Simulation summary

crystal  symmetry  system  method  calculated smallest valence-to-conduction band gap at the same k-point [eV]
trigonal Br$_6$HgRbSc (11$\bar{2}$0) surface  P312  10.6 Å slab  HSE  3.288